Mg₂SeTe₃Zn₂ (R3m) by GGA-PBEsol => electron effective mass m* 0.11 m₀
Al₄CdO₈Zn (F-43m) by GGA-PBEsol => electron effective mass m* 0.32 m₀